We ran r2SCAN meta-GGA on La2BiAlO6 in I4/m and found that its hole mass (harmonic mean over directions) is 2.518 m_e and its median energy of the optical transitions is 7.421 eV.
We ran SCAN on TeAsI in P2_1/m and found that its hole mass (harmonic mean over directions) is 0.748 m_e.
When C5H4N2O3S2 in P-1 (P = 2 GPa) is calculated with r2SCAN+D3(BJ), the hole mass (harmonic mean over directions) is 1.593 m_e.
When Ga4Al3Sb2As5 in Imm2 is calculated with LAK, the hole mass (harmonic mean over directions) is 0.209 m_e.
We ran r2SCAN-L on AsAl4B3N8 in P3m1 and found that its hole mass (harmonic mean over directions) is 3.031 m_e.
When LiSc2NbO6 in R3 is calculated with TASK (remark: doubtful), the hole mass (harmonic mean over directions) is 5.684 m_e.
When Bi4As2S3 in P-3m1 is calculated with r2SCAN+D3(BJ), the hole mass (harmonic mean over directions) is 0.263 m_e.
We ran rSCAN on Rb3SbSeTe3 in R3m and found that its hole mass (harmonic mean over directions) is 1.080 m_e.
We ran PBEsol+D3(BJ) on α-CF4 in C2/c (at 6 GPa) (remark: doubtful) and found that its hole mass (harmonic mean over directions) is 7.400 m_e.
We ran GGA-PBEsol on LuBiO4 in P2_1/c (remark: doubtful) and found that its hole mass (harmonic mean over directions) is 4.057 m_e.
When Cd2SbPO6 in Cmcm (on the lattice of Mg2SbPO6) is calculated with GGA-PBEsol (remark: doubtful), the hole mass (harmonic mean over directions) is 1.910 m_e.
When Pb4STe3 in R-3m is calculated with r2SCAN meta-GGA, the hole mass (harmonic mean over directions) is 0.158 m_e.
We ran r2SCAN meta-GGA on LiBC in P6_3/mmc and found that its hole mass (harmonic mean over directions) is 0.561 m_e.
When Mo2S2SeTe in P3m1 is calculated with r2SCAN+rVV10, the hole mass (harmonic mean over directions) is 1.019 m_e.
We ran PBEsol+D3(BJ) on LiCd2GaS4 in I-4 (+4.5% biaxial strain in the (001) plane) and found that its hole mass (harmonic mean over directions) is 0.464 m_e.
When AgNa2AsS4 in Pmn2_1 is calculated with GGA-PBEsol, the hole mass (harmonic mean over directions) is 1.093 m_e.
When C10H14O4Pt in P-1 (P = 2 GPa) is calculated with HSE06+D3 (remark: doubtful: two programs disagree under rVV10), the hole mass (harmonic mean over directions) is 1.605 m_e.
When KBrF2 in R-3m is calculated with MGGAC, the hole mass (harmonic mean over directions) is 2.574 m_e.
We ran GGA-PBEsol on GaAl3P2Sb2 in Amm2 and found that its hole mass (harmonic mean over directions) is 0.204 m_e.
When Ba2ScBiO6 in R-3 is calculated with GGA-PBEsol (remark: doubtful: two programs disagree under PBEsol), the hole mass (harmonic mean over directions) is 2.320 m_e.
We ran r2SCAN+SOC on HfCrRuAl in F-43m (remark: doubtful: the gap is so narrow that the bands may be inverted) and found that its hole mass (harmonic mean over directions) is 0.128 m_e.
When HfSn2S5Se in Cm (P = 1.5 GPa) is calculated with r2SCAN+rVV10, the hole mass (harmonic mean over directions) is 0.622 m_e.
When C6Cl2N4S2 in P21/c (at 6 GPa) is calculated with r2SCAN+D3(BJ), the hole mass (harmonic mean over directions) is 2.297 m_e.
When Sr3WO6 in C2/m is calculated with LMBJ, the hole mass (harmonic mean over directions) is 2.829 m_e.